Calculated properties

Calculations on aqueous-phase [Bi(NH3)(OH)(H2O)5]2+ (distorted pentagonal bipyramidal, singlet) with B3LYP-D4/C-PCM with no outer waters yield a bond length from Bi to ammonia of 2.429 Å, a bond length from Bi to hydroxide of 2.127 Å, a shortest bond length from Bi to water of 2.489 Å and a longest bond length from Bi to water of 2.922 Å.